First-principles data

[r²SCAN] RbSi3As3 (C2/m), no spin: formation energy = -0.3 eV/atom
[r²SCAN] NpBeBaN3 (Cmcm): formation energy = -1.3 eV/atom
[r²SCAN] In3Au2Pd4Gd3 (I4/mmm): formation energy = -0.8 eV/atom
[HSEsol] CdNaSb (Pnma): formation energy = -0.4 eV/atom